Calculated properties

When AsSeCl [P21/m] is calculated with TASK, the hole mass (harmonic mean over directions) is 1.857 m_e.

When AgGaSnO4 [I-4] is calculated with r2SCAN+D3(BJ) (remark: doubtful), the hole mass (harmonic mean over directions) is 2.949 m_e.